r2SCAN-D4//ωB97X-D3(BJ) run on the gas-phase dissociative ionization e⁻ + MoO2Cl(OMe) → MoO2Cl⁺ + OCH3 + 2 e⁻ (remark: not checked against measurements) finished: thermodynamic threshold energy at 0 K = 13.40 eV
optB88-vdW//r2SCAN+rVV10 run on clean Cu(111), reaction RuO4 → RuO3* + O* at a full inhibitor layer of butanethiol (bound by BuSH → C4H9S* + ½ H2; 6.1 per nm²), in-plane cell area 1.48 nm² (remark: not checked against measurements; from a constrained structure, not a true saddle; includes a rearrangement of the surface; the inhibitors move aside, over an unknown barrier; the top may be a constrained point on the way into the layer) finished: energy of the transition state with respect to the separated reactants = 0.53 eV, transition-state destabilization by the inhibitor (positive if raised), inhibited minus uninhibited surface at their respective best sites = 2.43 eV
ωB97M-V//PBE0-D3(BJ) run on the gas-phase reaction ZrMe4 + H2S → ZrMe3(SH) + CH4 (remark: not checked against measurements; the barrier from the reactants' complex may be much higher) finished: H_TS − ΣH(separated reactants) at 298 K, one step = 24.4 kJ mol⁻¹, single-step Gibbs energy of the transition state relative to separated reactants at 298 K and 1 bar = 66 kJ mol⁻¹, single-step Gibbs energy of the transition state relative to separated reactants at 500 K and 1 bar = 94 kJ mol⁻¹, single-step Gibbs energy of the transition state relative to separated reactants at 700 K and 1 bar = 121 kJ mol⁻¹
transition-state theory on optB88-vdW//r2SCAN+rVV10 run on amorphous Si3N4 with 4.3 NH2 and 4.3 NH per nm², MoO2Cl2 adsorbed on a full inhibitor layer of 1,2-ethanedithiol (bound by ethanedithiol + NH2* → C2H5S2* + NH3; 3.4 per nm²), 1.16 nm² cell (remark: not checked against measurements; one patch of a glass that a learned potential made; the reference layer relaxed to a lower form; the slab has a lower form; with estimated vibrations) finished: Arrhenius activation energy of molecular desorption at 400 °C = 0.63 eV, common logarithm of k_des in s⁻¹ for the molecularly adsorbed species leaving intact at 250 °C = 11.7, common logarithm of k_des in s⁻¹ for the molecularly adsorbed species leaving intact at 400 °C = 13.1
hybrid DFT (HSE06) run on extra H atom at an interstitial site near the amorphous Al2O3/amorphous In3GaZn2O8 interface, depth of 2.3 Å in amorphous Al2O3 from interface 1, 1 O neighbor(s) in charge state +1, 1 Ga and 1 In neighbor(s) in charge state -1 (remark: one site in one model) finished: net spin moment, q = +1 = 0.00 μB, nearest-neighbour distance of the H atom (H–O), q = +1 = 0.956 Å, IAO charge of the H atom, charge state +1 = 0.39 e
ωB97M-V//r2SCAN+rVV10 run on mono-H-terminated Si(111), one H per top-layer Si, etch step (*Si)Ge(OH)3 + H2O(g) → *SiH + Ge(OH)4(g) (H2O breaking the last Ge-Si back bond), 1.15 nm² slab cell (remark: not checked against measurements) finished: adsorption energy before reaction (negative if bound) = -0.46 eV, net reaction energy including product desorption, relative to the separated reactants = 0.24 eV, reaction energy before product desorption, relative to the separated reactants = -0.03 eV, energy of the desorbed gaseous product relative to its adsorbed state = 0.27 eV
r2SCAN-D4//ωB97X-D3(BJ) run on gas-phase dissociative ionization e⁻ + SnMe3(GeH3) → SnMe2(GeH3)⁺ + CH3 + 2 e⁻ (remark: not checked against measurements) finished: thermodynamic threshold energy at 0 K = 9.14 eV
scalar-relativistic LDA run on Ne + Br system (two neutral atoms in free space), pair energy minus the sum of the isolated-atom energies, lowest state found (remark: not checked against measurements) finished: interatomic potential at 1 Å = 54.58 eV, interatomic potential at 1.1 Å = 34.95 eV, interatomic potential at 1.2 Å = 23.17 eV, interatomic potential at 1.3 Å = 15.79 eV, interatomic potential at 1.4 Å = 10.89 eV, interatomic potential at 1.5 Å = 7.492 eV